First-principles data

## monoclinic HfO₂(-111) hydroxylated to 2.3 bridged and 2.3 terminal OH groups/nm², O atom (in C8H19HfO3; bonded to C and Hf) of the adsorbed product of the step O-Hf(OtBu)3* + H2O → O-Hf(OH)(OtBu)2* + tBuOH (earlier: Hf(OtBu)4 binds at O-H and loses OtBu as tBuOH), θ = 0.76 nm⁻²
r²SCAN ΔSCF on r²SCAN+rVV10 geometries results
remark: its lab check passed, but had no case like this; the product may have lower forms
O 1s core-level binding energy (CLBE, from the surface's pre-adsorption vacuum level, aligned to one measured peak): 536.29 eV
O 1s core-level shift with respect to the substrate line: 1.08 eV
O 1s core-level shift excluding final-state screening, relative to the same line of the substrate: 0.33 eV
final-state contribution to the O 1s core-level shift relative to the substrate peak: 0.75 eV

## SiO₂(101) (α-cristobalite, single SiOH: 4.9 nm⁻²), surface O atom (bonded to H and Si, and to Sr of the adsorbate; 0.4 Å below the adsorbate-free surface's top heavy atom) beside intact adsorbed SrCp2, θ = 0.61 nm⁻²
PBEsol ΔSCF on r²SCAN+rVV10 geometries results
remark: its lab check passed, but had no case like this
O 1s core-level binding energy (CLBE, from the surface's pre-adsorption vacuum level, aligned to one measured peak): 537.70 eV
O 1s core-level shift with respect to the substrate line: -0.24 eV